First-principles data

formula  symmetry  theory  elastic shear modulus [GPa]  Young modulus [GPa]
Cu2WSe4  I-42m  r2SCAN+rVV10  19  48
SnGa4Sb2S  I-42m  r2SCAN+rVV10  33  81
MgGa2  Pbam  DFT (r2SCAN)  19  51
ordered GaAs0.75P0.25  P-43m  r2SCAN+rVV10  50  124
D019 Ir3Mo  -  DFT (r2SCAN)  203  514
Bi2Ba2CsO7  I4/mmm  DFT (r2SCAN)  54  136
molybdenum(IV) telluride (MoTe2)  P2_1/m  r2SCAN+rVV10  17  45
double perovskite SmBa2SbO6  -  DFT (r2SCAN)  77  196